When cubic perovskite caesium lead bromide (-3% uniaxial strain along [110]) is calculated with PET-OMAD-S (machine-learned potential) (remark: without LO-TO splitting), the highest zone-center phonon is 103 cm⁻¹.